{"formula": "Y6Pt2N", "sg": "P21/c, monoclinic", "xc": "r2SCAN", "volume [Å³/atom]": 24.1}
{"formula": "BaPb2CdBr8", "sg": "P2/m, monoclinic", "xc": "r2SCAN+rVV10", "volume [Å³/atom]": 35.6}